Within r²SCAN, NbVTaCN2 (Amm2) (2/2 superlattice) is found to have an average DOS within approximately ±0.4 eV of the Fermi level of 0.281 states/eV per atom.

A 2D sheet of cadmium(II) iodide (parallel-stacked bilayer, I on top of Cd) was studied in HSE06@PBE, where its calculated Eg equals 3.05 eV.

Within MACE-MPA-0 (machine-learned potential), monoclinic wolframite scandium niobate is found to have an atomic volume of 12.1 Å³ per atom.

Within RPBE, ordered Rb0.5Na0.5HO (Pm) (remark: doubtful) is found to have a hole eff. mass (directional harmonic avg.) of 2.302 mₑ.

Within PBE+D3+SOC, GaInNAs (P3m1) is found to have an average DOS within approximately ±0.4 eV of the Fermi level of 0.098 states/eV per atom.

Within PET-OMAD-S (machine-learned potential), AlSc2BP4 (Pm) is found to have an E_form of -0.56 eV per atom.

ordered TiSe0.5S0.5 (P21/c) (2/2 superlattice) was studied in LAK (remark: doubtful: the average over energy may be far from the value at the Fermi level itself, and can even change the other way), where its average DOS within approximately ±0.4 eV of the Fermi level equals 0.560 states/eV per atom.

A 2D sheet of SnSb2Se2Te2 (parallel-stacked bilayer, Te on top of Sn) was studied in HSE06@PBE (remark: doubtful: the gap is so narrow that the bands may be crossed or inverted), where its calculated Eg equals 0.11 eV.